Simulation summary

- NH2/NH-terminated β-Si3N4(0001) (6.0 NH2 nm⁻², 6.0 NH nm⁻²), band of the Si-N stretch of NH2 bonded to Si (one mode per cell) at the reacting site after the step N-H* + SiMe3Cl → N-SiMe2Cl* + CH4, in-plane cell area of 1.5 nm²: HSE06-D3(BJ) (remark: the product may have lower forms) average length of the stretching bonds 1.718 Å
- (0001) surface of α-quartz SiO2 bearing 9.7 geminal silanols per nm², band of the Si-O stretch of OH bonded to Si (the lower in wavenumber of 2 such; one mode per cell), in-plane cell area of 1.4 nm²: PBEsol average length of the stretching bonds 1.648 Å